Computed values

When Ba2 La1 Nb1 O6 (C2/m) (-1.2% (001) biaxial strain) is calculated with DFT-PBEsol, the lowest ω_opt(Γ) (< 0 if imaginary) is 76.94 1/cm.